{"compound": "HoCrO4", "space_group": "I4122", "method": "r²SCAN+U shifted to the HSE06 gap", "refractive index at 589 nm (across c)": 2.47, "refractive index at 589 nm (along c)": 2.62}
{"compound": "BaYCuCoO5", "space_group": "P4/nmm", "method": "r²SCAN+U shifted to the HSE06 gap", "refractive index at 589 nm (across c)": 2.56, "refractive index at 589 nm (along c)": 2.45}
{"compound": "C14H15NO", "space_group": "P-1", "method": "r²SCAN+rVV10 shifted to the HSE06 gap", "refractive index at 589 nm (at 33° from c)": 1.62, "refractive index at 589 nm (at 43° from a)": 1.79, "refractive index at 589 nm (at 38° from b)": 1.87}
{"compound": "2H-NbS2", "space_group": "P63/mmc", "method": "r²SCAN+rVV10 shifted to the HSE06 gap", "refractive index at 589 nm (across c)": 3.20, "refractive index at 589 nm (along c)": 2.20}
{"compound": "SrZrO3", "space_group": "Pnma", "method": "r²SCAN shifted to the HSE06 gap", "refractive index at 589 nm (along a)": 2.02, "refractive index at 589 nm (along b)": 2.02, "refractive index at 589 nm (along c)": 2.03}
{"compound": "KAmGeS4", "space_group": "P21", "method": "r²SCAN+rVV10 shifted to the HSE06 gap", "refractive index at 589 nm (nearly perpendicular to the ab plane)": 2.29, "refractive index at 589 nm (along b)": 2.51, "refractive index at 589 nm (at 4° from a)": 2.65}
{"compound": "Ca2Sb2O2Se3", "space_group": "C2/m", "method": "r²SCAN shifted to the HSE06 gap", "refractive index at 589 nm (at 6° from c)": 2.47, "refractive index at 589 nm (along b)": 5.36, "refractive index at 589 nm (nearly perpendicular to the bc plane)": 5.12}
{"compound": "CoFeRhO4", "space_group": "P4122", "method": "r²SCAN+U shifted to the HSE06 gap", "refractive index at 589 nm (across c)": 2.55, "refractive index at 589 nm (along c)": 2.57, "experiment": "CoFeRhO4 (spinel, Fd-3m): refractive index 3 (ceramic, approximate, visible to near infrared, Kramers-Kronig of reflectance)"}
{"compound": "Sr3Th3PuN8", "space_group": "R-3m", "method": "r²SCAN shifted to the HSE06 gap", "refractive index at 589 nm (across c)": 2.78, "refractive index at 589 nm (along c)": 2.44}
{"compound": "BaFe(BO3)2", "space_group": "P-1", "method": "r²SCAN+U shifted to the HSE06 gap", "refractive index at 589 nm (at 29° from a)": 1.81, "refractive index at 589 nm (at 20° from c)": 1.59, "refractive index at 589 nm (at 61° from b)": 1.92}
{"compound": "Ba2HOAt", "space_group": "C2/m", "method": "r²SCAN+rVV10 shifted to the HSE06 gap", "refractive index at 589 nm (at 16° from a)": 2.04, "refractive index at 589 nm (at 45° from c)": 2.07, "refractive index at 589 nm (along b)": 2.08}
{"compound": "TlPHSe3", "space_group": "C2/m", "method": "r²SCAN+rVV10 shifted to the HSE06 gap", "refractive index at 589 nm (along b)": 2.86, "refractive index at 589 nm (at 21° from a)": 3.03, "refractive index at 589 nm (at 38° from c)": 3.17}
{"compound": "Ba2ScInSe5", "space_group": "Cmc21", "method": "r²SCAN+rVV10 shifted to the HSE06 gap", "refractive index at 589 nm (along a)": 2.83, "refractive index at 589 nm (along b)": 2.74, "refractive index at 589 nm (along c)": 2.77}
{"compound": "Sr6PN2I3", "space_group": "C2/m", "method": "r²SCAN+rVV10 shifted to the HSE06 gap", "refractive index at 589 nm (along a)": 2.42, "refractive index at 589 nm (along b)": 2.42, "refractive index at 589 nm (perpendicular to the ab plane)": 2.44}
{"compound": "CsTl2BS3", "space_group": "P21/m", "method": "r²SCAN+rVV10 shifted to the HSE06 gap", "refractive index at 589 nm (at 33° from c)": 2.40, "refractive index at 589 nm (at 38° from a)": 2.65, "refractive index at 589 nm (along b)": 2.88}
{"compound": "NaAgZnF4", "space_group": "Imma", "method": "r²SCAN shifted to the HSE06 gap", "refractive index at 589 nm (along a)": 1.53, "refractive index at 589 nm (along b)": 1.51, "refractive index at 589 nm (along c)": 1.53}
{"compound": "Cs3RbAg2F9", "space_group": "P-3m1", "method": "r²SCAN shifted to the HSE06 gap", "refractive index at 589 nm (across c)": 1.41, "refractive index at 589 nm (along c)": 3.64}
{"compound": "Rb2WBr2Cl4", "space_group": "I4/mmm", "method": "r²SCAN+U+rVV10 shifted to the HSE06 gap", "refractive index at 589 nm (across c)": 2.04, "refractive index at 589 nm (along c)": 2.00}
{"compound": "Cs2ThU3O12", "space_group": "R-3m", "method": "r²SCAN shifted to the HSE06 gap", "refractive index at 589 nm (across c)": 2.00, "refractive index at 589 nm (along c)": 1.99}
{"compound": "ZnGa2S4", "space_group": "P-42m", "method": "r²SCAN shifted to the HSE06 gap", "refractive index at 589 nm (across c)": 2.43, "refractive index at 589 nm (along c)": 2.45}
{"compound": "LiHgPu2O8", "space_group": "Cmmm", "method": "r²SCAN shifted to the HSE06 gap", "refractive index at 589 nm (along a)": 2.47, "refractive index at 589 nm (along b)": 2.66, "refractive index at 589 nm (along c)": 3.00}
{"compound": "K2Pb2Te2Se", "space_group": "C2/m", "method": "r²SCAN shifted to the HSE06 gap+SOC", "refractive index at 589 nm (perpendicular to the ab plane)": 2.66, "refractive index at 589 nm (along b)": 3.04, "refractive index at 589 nm (along a)": 3.16}
{"compound": "C7H5AgN4", "space_group": "P21/c", "method": "r²SCAN+rVV10 shifted to the HSE06 gap", "refractive index at 589 nm (at 9° from a)": 1.66, "refractive index at 589 nm (along b)": 2.01, "refractive index at 589 nm (nearly perpendicular to the ab plane)": 2.13}
{"compound": "Nb3O5", "space_group": "Cc", "method": "r²SCAN shifted to the HSE06 gap", "refractive index at 589 nm (at 5° from c)": 2.29, "refractive index at 589 nm (nearly perpendicular to the bc plane)": 2.97, "refractive index at 589 nm (along b)": 3.61}